First-principles data

Compound	Space group	System	Theory	Remark	Result
orthorhombic dinickel silicide (Ni2Si)	Pnma, No. 62	Ti_i diffusion, axes b < a < c	DFT (r2SCAN)	-	Bader charge of Ti (in the lowest state) 1.44 e; magnetic moment of Ti (in the lowest state) 0 μB; relaxation volume (in the lowest state) 24.8 Å³; shortest Ti-Si distance (in the lowest state) 2.52 Å; shortest Ti-Ni distance (in the lowest state) 2.59 Å
OH-terminated amorphous InGaZnO4 (6.9 OH nm⁻²)	-	C atom (in C10H31N5Ta; bonded to 3 H and N; one of 10 alike) of reacted Ta(NMe2)5 (turned into C10H31N5Ta (with H from the slab, on Ga and O)), coverage 0.86 per nm²	PBEsol ΔSCF on r2SCAN+rVV10 geometries	not checked against measurements; one small patch, and a learned potential made the glass; the surface is metastable, as it has a lower form; other products may be lower	core-level C 1s binding-energy shift (relative to C bonded to 3 H and N in gaseous Ta(NMe2)5) -0.11 eV
tetragonal Ti2CN	I4_1/amd, No. 141	interstitial boron atom, under 1 bar each of B2H6 and H2, if no compound forms	RPBE on rescaled r2SCAN geometries	not checked against measurements	log10 of the solubility in B atoms per host atom (100 °C) -38.5; log10 of the solubility in B atoms per host atom (400 °C) -19.0; log10 of the solubility in B atoms per host atom (800 °C) -9.9
wurtzite AlN with 16.7% Ca and 16.7% Hf on the cation sublattice	-	(0001) film at -1% biaxial strain, one quasi-random Al32Ca8Hf8N48 cell, uniform polarization reversal through the layered hexagonal structure	DFT (r2SCAN)	the same calculation in r2SCAN+rVV10 missed its lab check; real films switch at far lower fields	intrinsic coercive field from the path's steepest slope (forward) 32.0 MV/cm; intrinsic coercive field from the path's steepest slope (backward) 32.1 MV/cm
cubic zirconium nitride (ZrN)	Fm-3m, No. 225	cadmium incorporated on the zirconium sublattice, rich limits set by the pure elements or spontaneous vacancies, ignoring other compounds	PBEsol on r2SCAN geometries	not checked against measurements	solution energy (Zr-rich, Cd from bulk Cd) 4.54 eV; solution energy (N-rich, Cd from bulk Cd) 1.57 eV
gaseous Si(SiMe3)F2	-	name: difluoro(trimethylsilyl)silicon	binary-encounter-Bethe (BEB) theory on G0W0 levels//ωB97X-D3(BJ)	not checked against measurements	electron-impact ionization rate coefficient (Maxwellian electrons, kT = 2 eV) 4.3e-16 m³/s; electron-impact ionization rate coefficient (Maxwellian electrons, kT = 3 eV) 3.3e-15 m³/s; electron-impact ionization rate coefficient (Maxwellian electrons, kT = 5 eV) 2.2e-14 m³/s; electron-impact ionization rate coefficient (Maxwellian electrons, kT = 10 eV) 1.2e-13 m³/s
In-Ga-O in the amorphous phase (In:Ga at. ratio 2:1)	-	O atom (bonded to 3 In and 1 Ga; 3.66 Å from the defect) at interstitial H (charge +1; as a hydroxyl; nearest metals In at 2.3 Å, In at 2.6 Å, In at 2.7 Å, In at 2.7 Å and Ga at 3.0 Å)	DFT (r2SCAN)	such values missed their lab check; a learned potential made the glass; the sign means little, as η is near 1	quadrupole coupling C_Q of ¹⁷O -3.07 MHz; field-gradient asymmetry η 0.98
H diffusion in bulk Ir	-	-	RPBE+D4	the same calculation in r2SCAN missed its lab check	migration barrier of the interstitial H 0.45 eV
reaction AlH2(acac)* → AlH(acac)* + H* on Al/Cu-terminated η2-CuAl(001) (axes b < c < a)	-	acac: acetylacetonate	optB88-vdW//rev-vdW-DF2	the same calculation in rev-vdW-DF2 missed its lab check	activation barrier from the adsorbed reactant 0.59 eV; energy of the transition state relative to the gas-phase reactant -2.31 eV
α-cristobalite SiO2(101) at a single-silanol coverage of 4.9 groups/nm²	-	etch step (*O)SiF3 + HCl(g) + NH3(g) → *OH + NH3(g) + SiClF3(g) (HCl breaking the last Si-O back bond, with NH3 as the proton's relay; once the site has reacted with 2 HF), 1.63 nm² cell	HSE06-D3(BJ)//r2SCAN+rVV10 with a CCSD(T) cluster correction	r2SCAN+rVV10 missed its lab check on barriers; a higher saddle may lie on the way; the saddle covers only a later part of the step	transition-state energy (relative to the separated reactants) -0.12 eV
amorphous form of In2O3	-	In atom (bonded to 5 O; to 6 O without the defect; 3.89 Å from the defect) at interstitial H (charge -1; as a hydroxyl; nearest metals In at 2.5 Å, In at 2.6 Å, In at 2.6 Å, In at 2.7 Å and In at 3.0 Å)	DFT (r2SCAN)	not checked against measurements; a learned potential made the glass; it may ionize in a larger cell; metals trap two of the electrons, and in HSE06 such forms are almost never as stable as charge +1; includes a lasting rearrangement of the glass; without the cell's charged background, about 0.2 eV higher per unit of positive charge; with the core hole its sign may differ	initial-state In 1s binding-energy shift (relative to its element's mean in the defect-free film) -0.07 eV; initial-state In 1s binding-energy shift (relative to the same atom without the defect) 0.00 eV
α-In2Se3-type monolayer of In2SeTe2 (Se-In-Te-In-Te from the bottom)	-	the polar form is the one with its fourfold metal below, in a form with sixfold metals and the middle anion off-centre, on its own relaxed lattice	DFT (LDA)	not checked against measurements; rough, as the gap is nearly or fully closed; the gap closes away from the polar form, so it's sensitive to the k-mesh	energy relative to the polar form -60.35 meV per 5-atom cell